First-principles data

We ran LDA on Ge substituting for Si in Cu2ZnSiS4 (space group Pc) (1 in 4) and found that its calculated widest gap near the Fermi level is 1.208 eV and its calculated gap between filled and empty levels is 1.208 eV. In experiments on undoped Cu2ZnSiS4 (α, orthorhombic), the band gap is 3.25 eV.